Computed values

Compound	Symmetry	System	Functional	Remark	Common logarithm of the equilibrium pair formation constant at 100 °C (pairs over the product of unbound solutes, each normalised per host atom, at infinite dilution)	Common logarithm of the equilibrium pair formation constant at 400 °C (pairs over the product of unbound solutes, each normalised per host atom, at infinite dilution)
Cu	Fm-3m	W-P pair (W on Cu's site and P on Cu's site), 108-site supercell	r²SCAN	not checked against measurements; only an order of magnitude, with no vibrational entropy	6.2	3.9
cubic Al	Fm-3m, cubic	complex of off-centre F_Al with one O interstitial, 108-site supercell	PBEsol on rescaled r2SCAN geometries	not checked against measurements; takes r2SCAN's k-mesh correction, which is too large for this functional; may include binding to the vacancy beside F; the interaction reaches far, so further shells and periodic images may matter; only an order of magnitude, with no vibrational entropy	4.4	2.7
cubic Ir	Fm-3m, cubic	complex of substitutional Al_Ir with off-centre O_Ir, 108-site supercell	RPBE on rescaled r2SCAN geometries	not checked against measurements; may include binding to the vacancy beside O; only an order of magnitude, with no vibrational entropy	12.2	7.0
CuAl2	I4/mcm	Ti-Ti pair (Ti on Al's site), θ phase structure, 96-site supercell	r²SCAN	not checked against measurements; may not be converged with the k-mesh; only an order of magnitude, with no vibrational entropy	2.2	1.5